{"formula": "monoclinic hafnium oxide", "case": "O self-interstitial, charge +1, spin 1/2, about C1 symmetry, nucleus: Hf with 8 O at 2.04 to 2.77 Å, 2.77 Å from the atom with the most spin", "xc": "hybrid DFT (HSE06)", "remark": "the isotropic part lacks core polarization", "¹⁷⁷Hf A-tensor eigenvalue of smallest magnitude [MHz]": 2.24, "intermediate-magnitude principal value of the ¹⁷⁷Hf hyperfine tensor [MHz]": 3.15, "principal component of A(¹⁷⁷Hf) with the largest absolute value [MHz]": 7.77}